SevenNet-0 (machine-learned potential) run on CoCdF4 (space group Cmmm, No. 65), applied [001]–[100] shear of +4.5% finished: energy relative to the unstrained cell = 2.525 meV/atom, shear stress = 1.256 GPa
GGA-PBEsol run on InGa2P3 (space group Imm2) finished: longest distance from Ga to its first shell of neighbours = 2.375 Å
GGA-PBEsol run on MoRe6Co (space group P-6m2), +1% biaxial strain in the (11-20) plane finished: lattice constant a = 5.478 Å, lattice constant c = 4.445 Å, density = 18.46 g/cm³, mean distance to the nearest neighbour = 2.671 Å, shortest distance from Mo to its first shell of neighbours = 2.701 Å, longest distance from Mo to its first shell of neighbours = 2.743 Å
r²SCAN+D3(BJ) run on Bi2Y2SbCl (space group P3m1, No. 156) finished: volume = 32 Å³ per atom
BLYP run on BiHgO2 (space group P6_3/mmc, No. 194), under an applied pressure of 3 GPa finished: volume = 20 Å³ per atom
GGA-PBE run on NaKGeF6 (space group F-43m, No. 216), biaxial ε∥ = -0.5%, (001) plane (remark: doubtful) finished: lowest optical phonon at the zone centre (negative if imaginary) = 21.84 cm⁻¹
r²SCAN+rVV10 run on PbMgSSe (space group R3m), at 6 GPa finished: volume = 24 Å³ per atom
GGA-PBE run on cubic TaPb2ScO6 (remark: doubtful) finished: hole mass (harmonic mean over directions) = 0.754 m_e
PET-OMAD-S (machine-learned potential) run on ZnMgO2 (space group P-6m2, No. 187), biaxial ε∥ = -1.5%, (10-10) plane finished: volume = 11 Å³ per atom
GGA-PBEsol run on Al3Pd5 (space group Pbam, No. 55), biaxial ε∥ = -3%, (010) plane finished: volume = 14 Å³ per atom
GW (G₀W₀@PBE) run on Mo2SeTe3 (space group P3m1, No. 156), uniaxial strain ∥ [0001]: +2% finished: calculated smallest direct gap = 1.059 eV
HSE06@PBE run on NaRbH2O2 (space group Pm, No. 6) finished: calculated smallest direct gap = 4.342 eV